First-principles data

DFT (PBEsol) predicts that SrMgAsO4F [C2/c, no. 15] has an atomic volume of 12.9 Å³ per atom.
DFT (PBEsol) gives AgMnInS3 (silver manganese indium sulfide) [P1, no. 1] a formation energy per atom of -0.45 eV per atom.
PET-OMat-S (machine-learned potential) predicts that Zr2Ge (zirconium germanide) [I4/mcm, no. 140] has a C44 of 96.50 GPa, a Poisson's ratio νH in the Hill approximation of 0.216, a longitudinal acoustic velocity (polycrystalline average) of 5.748 km/s, a polycrystalline transverse sound velocity of 3.460 km/s and an elastic-constant Debye temperature TD of 418.9 K.
OFR2 predicts that B2 VRu has a mean density of states in a window of roughly ±0.2 eV centred on EF of 1.595 states/eV per atom and an average Fermi velocity of 3.026 10⁵ m/s.
r2SCAN meta-GGA gives CdSnSTe [Cm, no. 8] a harmonic mean of the directional hole effective masses of 1.047 m_0.
r2SCAN-L gives Ir2AgAuSn8 intermetallic [I4/mmm, no. 139] a formation energy per atom of -0.09 eV per atom.
vdW-DF gives Cd4MgSe2Te3 [R3m, no. 160] an atomic volume of 34.4 Å³ per atom.
DFT (PBEsol) predicts that HfZr3Ge4Sb4 [I4mm, no. 107] has a longitudinal acoustic velocity (polycrystalline average) of 5.103 km/s, a polycrystalline transverse sound velocity of 3.104 km/s and an elastic-constant Debye temperature TD of 373.2 K.
r2SCAN meta-GGA predicts that SrZnSO5 [C2/c, no. 15] has a me* of 0.37 m_0.
r2SCAN meta-GGA predicts that WNiIrRh intermetallic [I-4m2, no. 119] has a calculated band gap of 0.00 eV.
r2SCAN meta-GGA predicts that CoPt8 intermetallic [I4/mmm, no. 139] (pressurized to 10 GPa) has an atomic volume of 14.4 Å³ per atom.
AM05 gives PdCuGa2 [P4/mmm] (on the lattice of PdCuAl2) a mean density of states in a window of roughly ±0.2 eV centred on EF of 0.214 states/eV per atom.